Within r2SCAN, CaCu₂O₄ (Ibam, no. 72) is found to have a modulus of elasticity in shear of 28 GPa and a modulus of elasticity of 74 GPa.

W3TeSe5 (Cm) was studied in HSE06, where its calculated Eg^dir equals 1.64 eV.

NiPt₂ (R3̄m, no. 166) was studied in r2SCAN, where its average volume per atom equals 14 Å^3/atom.

Lu20Pa3HfZrAl15C32 (Cm) was studied in r2SCAN, where its mass per unit volume equals 8.82 g cm⁻³, its formation energy ΔEcp relative to the most competing phases equals 30 meV/atom, its cohesive energy equals 6.33 eV per atom and its electronic DOS g(EF) equals 0.06 per eV per atom.

Na₃Sc₇Zr₃S₁₅ (0 0 1) (Cm, no. 8) was studied in r2SCAN, where its surface formation energy equals 0.3 J/m^2.

Within r2SCAN, LiCaLaTeO₆ (Pc, no. 7) is found to have a net magnetization of 0.0 Bohr magnetons per atom.

Within r2SCAN+rVV10, Y₃Cu₃Sb₄ (I4̄3d, no. 220) is found to have a mass per unit volume of 7.26 g cm⁻³, a formation energy ΔEcp relative to the most competing phases of 1 meV/atom and a cohesive energy of 4.51 eV per atom.

Within r2SCAN, CaScAlSiO₆ (P2₁/c, no. 14) is found to have an average volume per atom of 12 Å^3/atom.

Within HSE06, YCdTiO4F (Pnma) is found to have a calculated electronic band gap of 3.9 eV.

Experimentally, AlSb (F-43m) has a density of 4.22 g/cm³ (zincblende) and a cohesive energy of 3.52 eV per atom. Within r2SCAN+rVV10, AlSb is found to have a mass per unit volume of 4.23 g cm⁻³, a formation energy ΔEcp relative to the most competing phases of -234 meV/atom and a cohesive energy of 3.50 eV per atom.

Na2Mo7N12 (Cm) was studied in r2SCAN, where its average volume per atom equals 11 Å^3/atom.

Ni₃ZnN (1 1 0) (Pm3̄m, no. 221) (no spin) was studied in r2SCAN, where its vacuum work function equals 4.7 eV.

Within r2SCAN, Pa₂GeO₆ (P1̄, no. 2) is found to have a Wulff-shape surface energy Σγ_hkl A_hkl/ΣA_hkl of 0.20 J/m^2, an area fraction of the dominant facet family in the Wulff shape of 82 %, a flatness of the crystal's equilibrium form of 8.11, a particle elongation (Gibbs–Wulff construction) of 1.12 and a degree of sphericity of the equilibrium crystal habit of 0.47.

Al₆SnO₁₁ (C2/m, no. 12) was studied in r2SCAN, where its compression modulus equals 175 GPa.

ordered Ge₁.₅Si₁.₅N₄ (P6̄, no. 174) was studied in HSE06, where its net magnetization equals 0.0 Bohr magnetons per atom.

Ag₂Ga₃As₄ (P4̄m2, no. 115) was studied in r2SCAN, where its mass per unit volume equals 6.07 g cm⁻³, its cohesive energy equals 3.03 eV per atom and its electronic DOS g(EF) equals 0.145 per eV per atom.